Simulation summary

gaseous MnCp(CO)2(PH3)⁻, doublet, in loosely held pieces, anion of: dicarbonyl(cyclopentadienyl)(phosphine)manganese
functional: ωB97X-D3(BJ)
distance between the closest pair of manganese and carbon atoms: 1.762 angstrom
Mn–P interatomic distance: 4.074 angstrom